tetragonal BaCaMg (I4mm, No. 107)
functional: r2SCAN+D3(BJ)-ATM
density of states within about 0.2 eV of the Fermi level: 1.038 states/eV per atom
mean Fermi velocity: 3.424 10⁵ m/s